HSE06 run on (11-20) PtSbSe surface [P3m1, No. 156], d_slab = 11.7 Å (remark: doubtful: it includes the strain energy of another functional's geometry) finished: specific surface energy = 0.69 J/m²
HSE06 run on hexagonal digallium trisulfide, Rh substituting for Ga (site 2 of 2), 1 of 12 replaced finished: per-atom volume change ΔV/V0 = -5.356 %
HSE06 run on Pd2AsTe [P2_1/c, No. 14], Ge substituting for As, 1 of 8 replaced finished: electronic DOS in a window of about ±0.4 eV centered on the Fermi energy = 0.368 states/eV per atom
r²SCAN run on (110) InRu3Nb2 surface [P4/mmm, No. 123], d_slab = 9.0 Å finished: electronic DOS in a window of about ±0.2 eV centered on the Fermi energy = 0.506 states/eV per atom
BEEF-vdW run on (11-20) ScYSe2 surface [R3m, No. 160], d_slab = 9.6 Å finished: calculated band-gap energy = 0.00 eV
r²SCAN run on (001) scheelite-type praseodymium orthoarsenate surface, d_slab = 5.7 Å (remark: doubtful: the cell isn't fully relaxed) finished: VBM depth below vacuum = 5.86 eV
r²SCAN run on YBa2B2O6Cl [P2_1/m, No. 11], Sr substituting for Y, 1 of 4 replaced finished: net spin magnetisation per cell = 0.999 μB, largest atomic spin magnetic moment = 0.074 μB
SCAN+rVV10 run on (110) PdTi surface [P4/mmm, No. 123], d_slab = 3.9 Å finished: workfunction = 4.07 eV
SG4 run on (001) NiTaB surface [Cmcm, No. 63], d_slab = 4.6 Å finished: workfunction = 4.45 eV
r²SCAN-L run on (001) CoCr surface [Pmma, No. 51], d_slab = 8.6 Å finished: electronic DOS in a window of about ±0.2 eV centered on the Fermi energy = 1.163 states/eV per atom
optB88-vdW run on Al2GaAs3 [Pm, No. 6], neutral Al on the As site (site 6 of 6), 24-site supercell finished: largest atomic spin magnetic moment = 0.000 μB
LDA run on Ru2Cl5I [Amm2, No. 38] finished: electronic DOS in a window of about ±0.4 eV centered on the Fermi energy = 0.736 states/eV per atom
HSE06 run on Mg5Pt3 [I4/mcm], (101) surface, 11.7 Å film (remark: doubtful) finished: electronic DOS in a window of about ±0.2 eV centered on the Fermi energy = 0.353 states/eV per atom
r²SCAN run on Ti2MoC2Si [P63mc], neutral Si-on-C antisite (next to 3 Mo and 3 Ti), 48-atom cell finished: electronic DOS in a window of about ±0.4 eV centered on the Fermi energy = 0.312 states/eV per atom
HSE06 run on TiAg2MgS4 [I-4, No. 82] (remark: doubtful) finished: me* = 1.10 mₑ
rev-vdW-DF2 run on WSSe [Pnnm, No. 58], two-dimensional (2D) nanosheet, 1 layer thick finished: E_vac − E_CBM = 3.80 eV
PET-OMat-S (machine-learned potential) run on ZrNiSi [P4/nmm], (001) surface, 19.0 Å film finished: specific surface energy = 1.46 J/m²
r²SCAN run on BiPt2Y2 [P4/mbm, No. 127], neutral vacant Y site, 30-site supercell finished: avg. 1NN radial relaxation around the defect (+ outward, − inward) = 0.024 Å, maximum displacement of a host atom from its unrelaxed position = 0.163 Å
HSE06 run on HgAl2Po4 [I-4] finished: calculated largest energy gap near the Fermi level = 0.916 eV, calculated energy separation between the highest filled and lowest empty states = 0.916 eV
r²SCAN run on (110) AlPtMnTi surface [F-43m, No. 216], d_slab = 8.5 Å finished: E_vac − E_CBM = 4.45 eV
r²SCAN run on anti-PbCl2-type dirubidium telluride finished: atomic volume = 46.6 Å³ per atom
r²SCAN run on anti-CdI2-type ditantalum carbide, La substituting for Ta, 1 of 18 replaced finished: lattice constant a = 3.147 Å, cell parameter along the c axis = 4.973 Å, ⟨d⟩ from the doped site to its 3 NNs = 2.462 Å, per-atom volume change ΔV/V0 = 3.003 %
rev-vdW-DF2 run on (001) CuRu6Ta5 surface [Immm, No. 71], d_slab = 13.1 Å (remark: doubtful: it includes the strain energy of another functional's geometry) finished: specific surface energy = 2.77 J/m²
PBEsol run on Zn6CdMgO8 [Pm, No. 6], N substituting for O (site 5 of 8), 1 of 16 replaced finished: calculated largest energy gap near the Fermi level = 0.656 eV, calculated energy separation between the highest filled and lowest empty states = 0.000 eV